HPTeO5 [P-1] was studied in r²SCAN, where its average Bader volume of H equals 1.9 Å3, its average Bader volume of P equals 2.9 Å3, its average Bader volume of Te equals 13.9 Å3 and its average Bader volume of O equals 16.7 Å3.
Within r²SCAN, Sn₄Pt₄La₃ [Immm] is found to have an average Bader volume of La of 23.0 Å3, an average Bader volume of Pt of 26.9 Å3 and an average Bader volume of Sn of 23.7 Å3.
Within r²SCAN, Ru₂CoTa [P4/mmm] is found to have an average Bader volume of Ta of 12.3 Å3, an average Bader volume of Co of 11.6 Å3 and an average Bader volume of Ru of 15.6 Å3.
Na₃POSe₃ [Cmc2₁] was studied in r²SCAN, where its average Bader volume of Na equals 9.8 Å3, its average Bader volume of P equals 11.3 Å3, its average Bader volume of O equals 18.6 Å3 and its average Bader volume of Se equals 40.8 Å3.